* EuMnNH2 (space group P4/mmm): DFT-r2SCAN 450 nm reflectance 36 %, 550 nm reflectance 40 %, 633 nm reflectance 36 %, 650 nm reflectance 36 %
* Lu4O12Zr3 (space group No. 1): DFT-r2SCAN occupation n_5d per Lu atom 1.2, VBM-referenced center of mass of the occupied Lu 5d partial DOS -2.68 eV, occupation n_4f per Lu atom 14, VBM-referenced center of mass of the occupied Lu 4f partial DOS -1.49 eV, occupation n_4d per Zr atom 1.7, VBM-referenced center of mass of the occupied Zr 4d partial DOS -3.13 eV